Calculated properties

Within HSE06, an interstitial iron atom (Feᵢ) in sapphire (aluminium oxide) (charge q = 0, 2S = 2) is found to have an interatomic separation r(Fe-O) for the 6 O atoms closest to Fe of 2.12 Å, a Fe–O stretching force constant for the 6 nearest O neighbors of 6.3 eV/Å², an interatomic separation r(Fe-Al) for the 2 Al atoms closest to Fe of 2.12 Å and a Fe–Al stretching force constant for the 2 nearest Al neighbors of 12.0 eV/Å².
Iron incorporated on the tin sublattice (FeSn) in cassiterite (stannic oxide) (q = -1, 5 unpaired spins) was studied in r²SCAN, where its interatomic separation r(Fe-O) for the 4 O atoms closest to Fe equals 2.04 Å, its Fe–O stretching force constant for the 4 nearest O neighbors equals 2.4 eV/Å², its iron–oxygen separation for the 5th to 6th closest neighbouring oxygen atoms equals 2.04 Å and its Fe–O stretching force constant for the 5th to 6th nearest O atoms equals 2.0 eV/Å².